Calculations on ScPtPd2 (P4/mmm, #123) (at 5 GPa) with r²SCAN (remark: without LO-TO splitting) yield a highest Γ-point phonon frequency of 227 cm⁻¹.

With r²SCAN, we obtain for CsCaI3 (Cmcm) a hole effective mass (harmonic mean over directions) of 1.024 m0.

Experimentally, AgGaS2 (I-42d) has a formation enthalpy of -302.8 kJ/mol (298 K, EMF). With optB88-vdW, we obtain for chalcopyrite AgGaS2 (I-42d, #122) an E_form of -0.6 eV per atom.

With LAK, we obtain for Sc2GaN3 (P-3m1, #164) a theoretical smallest valence-to-conduction band gap at the same k-point of 2.583 eV.

In experiments on unstrained HfO2 (monoclinic, P21/c), the highest zone-centre phonon is 774 cm⁻¹ (highest Raman-active mode, Raman spectroscopy). With r²SCAN, we obtain for HfO2 (Pca21) (-2% uniaxial strain along [010]) (remark: without LO-TO splitting) a highest Γ-point phonon frequency of 769 cm⁻¹.

Calculations on InGaS2Se (Cm, #8) with HSE06 yield a theoretical smallest valence-to-conduction band gap at the same k-point of 1.457 eV.

Calculations on AlB2N3 (P3m1, #156) (+2% biaxial strain in the (11-20) plane) with PET-OMAD-S (machine-learned potential) yield an average lattice thermal conductivity at 300 K of 81.30 W/(m·K), a κ_L perpendicular to c at 300 K of 95.79 W/(m·K), a c-axis κ_lat at 300 K of 52.32 W/(m·K) and a Tr(κ_L)/3 at 300 K with zero isotopic mass variance of 86.01 W/(m·K).

With PBEsol, we obtain for HfNi2P2 (P-3m1, #164) (remark: doubtful: the average over energy may be far from the value at the Fermi level itself, and can even change the other way) a D(E) averaged from about 0.2 eV below to about 0.2 eV above E_F of 0.730 states/eV per atom.

Calculations on CoNi5 (P4/mmm, #123) (-1.6% uniaxial strain along [110]) with HSE03 yield a volume per atom of 11 A^3/atom.

With AM05, we obtain for stannite Cu2HgGeS4 (I-42m, #121) (remark: without LO-TO splitting) a highest Γ-point phonon frequency of 368 cm⁻¹.

With HSEsol+SOC, we obtain for Ga2TaNbO8 (P2, #3) an electron effective mass m* of 0.99 m0.

Calculations on TiZn2Ge (P4/mmm, #123) with LDA yield a volume per atom of 14 A^3/atom.